With r²SCAN, we obtain for Hf2ZrIr in Cmcm a Hf 5d electron count per atom (filled states) of 3.0, a barycentre of the filled part of the Hf 5d band referenced to the Fermi energy of -2.13 eV, a Zr 4d electron count per atom (filled states) of 3.0, a barycentre of the filled part of the Zr 4d band referenced to the Fermi energy of -1.57 eV, an Ir 5d electron count per atom (filled states) of 7.9 and a barycentre of the filled part of the Ir 5d band referenced to the Fermi energy of -3.51 eV. Calculations on AgSn2Bi in R-3m with r2SCAN+rVV10 yield an Ag 4d electron count per atom (filled states) of 9.8, a barycentre of the filled part of the Ag 4d band referenced to the Fermi energy of -5.07 eV, a Sn 5s electron count per atom (filled states) of 1.7, a barycentre of the filled part of the Sn 5s band referenced to the Fermi energy of -6.87 eV, a Sn 5p electron count per atom (filled states) of 2.5 and a barycentre of the filled part of the Sn 5p band referenced to the Fermi energy of -3.23 eV.